{"formula": "Mo₄Zr₉B", "sg": "#194", "xc": "DFT-r2SCAN", "Bader volume averaged over Zr sites [Å³]": 18.5, "Bader volume averaged over Mo sites [Å³]": 22.7, "Bader volume averaged over B sites [Å³]": 19.3}
{"formula": "Pt₂Y₃La", "sg": "#26", "xc": "DFT-r2SCAN", "Bader volume averaged over La sites [Å³]": 25.1, "Bader volume averaged over Y sites [Å³]": 17.8, "Bader volume averaged over Pt sites [Å³]": 39.0}
{"formula": "FeCuTlF₆", "sg": "#5", "xc": "r2SCAN+U", "Bader volume averaged over Tl sites [Å³]": 31.8, "Bader volume averaged over Cu sites [Å³]": 9.2, "Bader volume averaged over Fe sites [Å³]": 7.4, "Bader volume averaged over F sites [Å³]": 15.5}
{"formula": "InPd₁₂Y₃", "sg": "#123", "xc": "DFT-r2SCAN", "Bader volume averaged over Y sites [Å³]": 13.2, "Bader volume averaged over Pd sites [Å³]": 18.0, "Bader volume averaged over In sites [Å³]": 14.8}
{"formula": "Ag₂TeSeS₂", "sg": "#9", "xc": "r2SCAN+rVV10", "Bader volume averaged over Ag sites [Å³]": 21.0, "Bader volume averaged over Te sites [Å³]": 23.2, "Bader volume averaged over Se sites [Å³]": 27.7, "Bader volume averaged over S sites [Å³]": 23.8}
{"formula": "Al₂Au₄AgY", "sg": "#166", "xc": "DFT-r2SCAN", "Bader volume averaged over Y sites [Å³]": 15.4, "Bader volume averaged over Ag sites [Å³]": 15.9, "Bader volume averaged over Au sites [Å³]": 25.8, "Bader volume averaged over Al sites [Å³]": 8.5}
{"formula": "Np₂AsON", "sg": "#156", "xc": "DFT-r2SCAN", "Bader volume averaged over Np sites [Å³]": 18.2, "Bader volume averaged over As sites [Å³]": 26.0, "Bader volume averaged over O sites [Å³]": 11.6, "Bader volume averaged over N sites [Å³]": 13.9}
{"formula": "GaPt₄La₂Sb₃", "sg": "#115", "xc": "DFT-r2SCAN", "Bader volume averaged over La sites [Å³]": 22.5, "Bader volume averaged over Pt sites [Å³]": 24.1, "Bader volume averaged over Ga sites [Å³]": 15.4, "Bader volume averaged over Sb sites [Å³]": 21.0}
{"formula": "RuP₃O₉", "sg": "#2", "xc": "DFT-r2SCAN", "Bader volume averaged over Ru sites [Å³]": 12.0, "Bader volume averaged over P sites [Å³]": 2.9, "Bader volume averaged over O sites [Å³]": 15.8}
{"formula": "Zn₃Au₅Y₄", "sg": "#6", "xc": "DFT-r2SCAN", "Bader volume averaged over Y sites [Å³]": 15.6, "Bader volume averaged over Au sites [Å³]": 26.9, "Bader volume averaged over Zn sites [Å³]": 16.7}
{"formula": "AlGa₄In₂", "sg": "#65", "xc": "DFT-r2SCAN", "Bader volume averaged over In sites [Å³]": 24.8, "Bader volume averaged over Ga sites [Å³]": 19.2, "Bader volume averaged over Al sites [Å³]": 14.2}
{"formula": "PtRuZr₂Sb₂", "sg": "#122", "xc": "DFT-r2SCAN", "Bader volume averaged over Zr sites [Å³]": 14.8, "Bader volume averaged over Ru sites [Å³]": 22.0, "Bader volume averaged over Pt sites [Å³]": 25.1, "Bader volume averaged over Sb sites [Å³]": 25.3}
{"formula": "Zr5Bi4", "sg": "I4/m", "xc": "r2SCAN+rVV10", "Bader volume averaged over Zr sites [Å³]": 18.7, "Bader volume averaged over Bi sites [Å³]": 37.3}
{"formula": "C₅H₉NOS", "sg": "#14", "xc": "r2SCAN+rVV10", "Bader volume averaged over C sites [Å³]": 8.3, "Bader volume averaged over H sites [Å³]": 6.5, "Bader volume averaged over O sites [Å³]": 15.1, "Bader volume averaged over N sites [Å³]": 13.6, "Bader volume averaged over S sites [Å³]": 33.0}
{"formula": "PtO₂", "sg": "#205", "xc": "DFT-r2SCAN", "Bader volume averaged over Pt sites [Å³]": 11.8, "Bader volume averaged over O sites [Å³]": 9.0}
{"formula": "PtPdNi₂Fe", "sg": "#11", "xc": "DFT-r2SCAN", "Bader volume averaged over Fe sites [Å³]": 10.1, "Bader volume averaged over Ni sites [Å³]": 11.1, "Bader volume averaged over Pd sites [Å³]": 14.7, "Bader volume averaged over Pt sites [Å³]": 17.2}